First-principles data

Task: estimate the r2SCAN result for orthorhombic YInO2 (Cccm, No. 66).
Answer: heat of formation -2.15 eV atom⁻¹

Task: estimate the r2SCAN result for trigonal Al3Ga3In2As8 (P3m1, No. 156) (ordering with P3m1 symmetry, 0% of pairs unlike).
Answer: heat of formation -0.48 eV atom⁻¹

Task: estimate the r²SCAN+SOC result for monoclinic W2ZrTiC4 (P2/m, No. 10).
Answer: heat of formation -0.51 eV atom⁻¹

Q: What does HSE06+D3(BJ) give for trigonal Ru2ZrHfN4 (P3m1, No. 156) (remark: doubtful: it includes the strain energy of another functional's geometry)?
A: The heat of formation is -0.60 eV atom⁻¹.

Task: estimate the PET-OMat-S (machine-learned potential) result for Ti2Ir2Co2CdGa (P-4m2).
Answer: heat of formation -0.45 eV atom⁻¹

Task: estimate the TM result for rhombohedral Cu2Pt3 (R-3m, No. 166) (remark: doubtful: the cell isn't fully relaxed).
Answer: heat of formation -0.04 eV atom⁻¹

Q: What does PBEsol give for tetragonal Al2CuCo (I4/mmm, No. 139)?
A: The heat of formation is -0.41 eV atom⁻¹.

Task: estimate the PET-OMat-S (machine-learned potential) result for orthorhombic VHf3 (Cmcm, No. 63).
Answer: heat of formation 0.11 eV atom⁻¹

Q: What does PET-MAD-S 1.6 (machine-learned potential) give for tetragonal SnAl8 (I4/mmm, No. 139)?
A: The heat of formation is 0.09 eV atom⁻¹.

Task: estimate the r²SCAN+rVV10 result for tetragonal AlZnCo2Rh2Ti2 (P-4m2, No. 115).
Answer: heat of formation -0.67 eV atom⁻¹

Q: What does PBEsol give for Mg2MoO5 (C2)?
A: The heat of formation is -2.35 eV atom⁻¹.

Q: What does optB88-vdW give for triclinic AgSb2Br12 (P-1, No. 2)?
A: The heat of formation is -0.81 eV atom⁻¹.

Task: estimate the PET-MAD-S 1.6 (machine-learned potential) result for tetragonal TiZrBa2N4 (P4mm, No. 99).
Answer: heat of formation -1.59 eV atom⁻¹

Task: estimate the PBEsol result for tetragonal ZnCuAu2 (P4/mmm, No. 123).
Answer: heat of formation -0.15 eV atom⁻¹

Task: estimate the PBEsol result for hexagonal ZrU2 (P6/mmm, No. 191).
Answer: heat of formation 0.12 eV atom⁻¹

Q: What does OFR2 give for tetragonal Au2La3 (I4/mmm, No. 139)?
A: The heat of formation is -0.64 eV atom⁻¹.

Task: estimate the PBEsol result for MgSnCl6 (P312).
Answer: heat of formation -1.26 eV atom⁻¹

Q: What does r2SCAN give for BaMgAu2Zn (C2)?
A: The heat of formation is -0.60 eV atom⁻¹.

Q: What does PBEsol give for rhombohedral Sn3Si4Ge7 (R3m, No. 160) (ordering with R3m symmetry, 29% of pairs unlike)?
A: The heat of formation is 0.08 eV atom⁻¹.

Q: What does r²SCAN+SOC give for orthorhombic Zn4PbS3Se2 (Imm2, No. 44) (remark: doubtful: it includes the strain energy of another functional's geometry)?
A: The heat of formation is -0.76 eV atom⁻¹.

Task: estimate the PBEsol result for CrPS2 (C2/m) (remark: doubtful: it relaxed to a cell whose proportions differ from the given one's by over 8%).
Answer: heat of formation -0.18 eV atom⁻¹

Q: What does revTPSS give for tetragonal Cu4Ni3Co (P4mm, No. 99) (remark: doubtful: it includes the strain energy of another functional's geometry)?
A: The heat of formation is 0.04 eV atom⁻¹.

Task: estimate the MACE-MPA-0 (machine-learned potential) result for orthorhombic Ni4FePt3 (Pmm2, No. 25).
Answer: heat of formation -0.08 eV atom⁻¹

Q: What does r2SCAN give for Au3BiSe4 (I-42m)?
A: The heat of formation is 0.01 eV atom⁻¹.